First-principles data

At the r2SCAN level, an O atom (bonded to 2 Ga and 1 Zn; 3.15 Å from the defect) at an O vacancy (charge 0; the missing O was bonded to 1 In and 2 Zn; nearest metals Zn at 1.7 Å, Zn at 1.7 Å, In at 2.5 Å, Ga at 3.6 Å and Zn at 3.6 Å) in InGaZnO₄ quenched into the amorphous state at 270 K ps⁻¹ (remark: such values missed their lab check; a learned potential made the glass) shows a ¹⁷O C_Q of 4.97 MHz and an electric field gradient asymmetry parameter of 0.42.